With r²SCAN, we obtain for the XPS In 3d signal of rhombohedral ZnInAsTe [R3m] (reference: indium, in space group 139) a binding energy EB (E_VBM = 0) of 443.97 eV, a shift in binding energy of 0.07 eV, an initial-state contribution to the core-level shift of -0.50 eV and a final-state contribution to the CLS of 0.57 eV.
Calculations on the XPS O 1s signal of tetragonal bismuth oxyselenide [I4/mmm] with HSE yield a binding energy EB (E_VBM = 0) of 528.05 eV.
Calculations on the XPS Pt 4f signal of tetragonal platinum(II) sulfide [P42/m] (reference: platinum, in space group 225) with r²SCAN yield a binding energy EB (E_VBM = 0) of 71.79 eV, a shift in binding energy of 0.72 eV, an initial-state contribution to the core-level shift of -0.35 eV and a final-state contribution to the CLS of 1.07 eV.
With HSE, we obtain for the Al 2p3/2 core level of InAl3Sb4 [P-43m] a binding energy EB (E_VBM = 0) of 73.02 eV.
Calculations on the XPS O 1s signal of orthorhombic strontium metatantalate [Pnma] with HSE yield a binding energy EB (E_VBM = 0) of 526.34 eV.
Calculations on the Te 3d5/2 core level of 2H-WTe2 [P63/mmc] with HSE yield a binding energy EB (E_VBM = 0) of 569.57 eV.
With HSE, we obtain for the XPS Ca 2p3/2 signal of monoclinic calcium orthovanadate [C2/m] a binding energy EB (E_VBM = 0) of 343.12 eV.
Calculations on the Zn 2p3/2 core level of Zn4B6O12S [I-43m] with HSE yield a binding energy EB (E_VBM = 0) of 1016.38 eV.